[rev-vdW-DF2] WOCl3 adsorbed on the O-precovered (12.1 nm⁻²), Si-terminated (112) surface of tetragonal WSi2, 1.24 nm² cell (remark: the surface itself rearranges; the layer rearranges into a higher form than its reference, and a lower one may exist; an adsorbed state may be short-lived; may include a further rebuilding of the surface): W–O bond length in the adsorbate = 2.04 Å